Calculated properties

| compound | symmetry | theory | result |
|---|---|---|---|
| Mg8RhPd2 | Immm | r²SCAN | number of electrons in occupied 4d states per Rh atom 9.0; occupied Rh 4d band centre relative to EF -1.99 eV; number of electrons in occupied 4d states per Pd atom 9.7; occupied Pd 4d band centre relative to EF -3.27 eV |
| MoGa12Al6 | R-3 | r²SCAN | number of electrons in occupied 4d states per Mo atom 5.7; occupied Mo 4d band centre relative to EF -2.54 eV; number of electrons in occupied 4s states per Ga atom 1.1; occupied Ga 4s band centre relative to EF -6.18 eV; number of electrons in occupied 4p states per Ga atom 2.0; occupied Ga 4p band centre relative to EF -4.00 eV |
| Y3Fe8Ni | R-3m | r²SCAN | number of electrons in occupied 4d states per Y atom 2.4; occupied Y 4d band centre relative to EF -2.15 eV; number of electrons in occupied 3d states per Fe atom 6.7; occupied Fe 3d band centre relative to EF -2.47 eV; number of electrons in occupied 3d states per Ni atom 8.8; occupied Ni 3d band centre relative to EF -2.35 eV |
| FrRb2H3 | P-3m1 | r²SCAN+rVV10 | number of electrons in occupied 4p states per Rb atom 6.0; centre of gravity of the occupied Rb 4p states with respect to the top of the valence band -10.71 eV; number of electrons in occupied 1s states per H atom 1.6; centre of gravity of the occupied H 1s states with respect to the top of the valence band -0.68 eV |